rhombohedral ordered In0.5Ga0.5P0.5Sb0.5 in R3m, No. 160
functional: DFT-r2SCAN
theoretical band-gap energy: 0.36 eV